DFT results

Zr4NbPd3, (110) film, about 7 Å thick, with Pt for the outermost Pd / DFT (PBEsol) / nearest-neighbor distance averaged over all atoms: 2.793 Å / thickness excluding van der Waals radii: 4.911 Å / substituent–host nearest-neighbor distance in the film: 2.705 Å
orthorhombic CaTiN$_{2}$ (100) (Pmmn), 9.0 Å film / HSE06 hybrid DFT / nearest-neighbor distance averaged over all atoms: 1.995 Å / separation of the film's two opposite outermost atomic planes: 7.513 Å / minimum distance between any two atoms: 1.767 Å
Nb6Mo (C2/m), (100) surface, 5.1 Å film / r2SCAN meta-GGA / nearest-neighbor distance averaged over all atoms: 2.705 Å / separation of the film's two opposite outermost atomic planes: 3.812 Å / minimum distance between any two atoms: 2.639 Å
tetragonal LaYBi (100) (I4/mmm), 8.9 Å film / r2SCAN meta-GGA / nearest-neighbor distance averaged over all atoms: 3.175 Å / separation of the film's two opposite outermost atomic planes: 7.463 Å / minimum distance between any two atoms: 3.121 Å
Ta (Im-3m), (311) surface, 6.4 Å film / r2SCAN meta-GGA / nearest-neighbor distance averaged over all atoms: 2.697 Å / separation of the film's two opposite outermost atomic planes: 5.378 Å / minimum distance between any two atoms: 2.581 Å
hexagonal UAu$_{2}$ (10$\bar{1}$0) (P6/mmm), 16.6 Å film / DFT (PBEsol) (remark: not the ground state) / nearest-neighbor distance averaged over all atoms: 2.822 Å / separation of the film's two opposite outermost atomic planes: 15.23 Å / minimum distance between any two atoms: 2.757 Å
NbMnIrAl (F-43m), (110) surface, 4.3 Å film / DFT (PBEsol) / nearest-neighbor distance averaged over all atoms: 2.496 Å / separation of the film's two opposite outermost atomic planes: 2.442 Å / minimum distance between any two atoms: 2.438 Å
Hf3NbCN2 (Imm2), (010) surface, 11.3 Å film / r2SCAN meta-GGA / nearest-neighbor distance averaged over all atoms: 2.192 Å / separation of the film's two opposite outermost atomic planes: 9.382 Å / minimum distance between any two atoms: 2.131 Å